Computed values

Task: estimate the r2SCAN+rVV10 result for the reaction In-O-H* + SiCl4 → In-O-SiCl3* + HCl (next cycle's ligand exchange; following O-H* + InMe3 → O-InMe2* + CH4 and then O-InMe2* + H2O → O-InMe(OH)* + CH4 and then O-InMe(OH)* + H2O → O-In(OH)2* + CH4; the grafted In is bonded to one O and one OH of the surface) on α-cristobalite SiO2(101) with 4.9 single silanols per nm² (1.63 nm² cell) (remark: other bonds change too; the starting surface has a lower form).
Answer: zero-point correction to the activation barrier (from an intermediate) -0.12 eV, zero-point correction to the transition-state energy (relative to the separated reactants) 0.02 eV and zero-point correction to the reaction energy (from the separated reactants to the separated products) -0.10 eV

Task: estimate the r2SCAN+rVV10 result for the reaction F* + H* → HF(g) (recombinative desorption) at facing atoms of two dimer rows (Ge-F and Ge-H) on otherwise H-covered Ge(001)-2×1 (2.56 nm² cell).
Answer: zero-point correction to the activation barrier -0.11 eV